First-principles data

Crystal & System & Theory & Remark & Result \\
\hline
aqueous cleavage of the Ti-O bond of TiF$_3$-OSi(OH)$_3$ (a cluster model of a silicate of Ti) by water & hydrolysis in pure water, 3 additional explicit water molecules & ωB97M-V/C-PCM//B3LYP-D4 & this method missed its lab check; the change with temperature is unreliable; rough, as its top isn't a saddle; the metal has fewer neighbors than in many solids, so may react far more easily than its film; the metal may hold too few waters; ωB97M-V's barriers on metals are below measured ones; forms with a further bridge, which can be much lower, were left out & log10 of the pseudo-first-order Eyring rate constant per bond in s⁻¹ at 80 °C in pure water 5.0; log10 of the pseudo-first-order Eyring rate constant per bond in s⁻¹ at 160 °C in pure water 6.6 \\
antiferrodistortive strontium titanate & Mo-on-Ti substitution (Mo$_{Ti}$), overall spin moment 2 μB when the defect charge is 0, 3 μB when it is -1 & DD-r2SCAN & depends on the cell's size; may include a distortion of the host itself; such values missed their lab check & free-to-bound emission linewidth at 0 K (hole capture in charge state -1) 0.52 eV \\